First-principles data

Compound & Symmetry & Functional & Remark & Energy of mixing from NiO2 and NiSe2 in the P-3m1 structure [meV/atom] \\
\hline
Ni₃Se₄O₂ & R3 & rVV10 & doubtful: the cell and its end members may not have kept one structure & 179.8 \\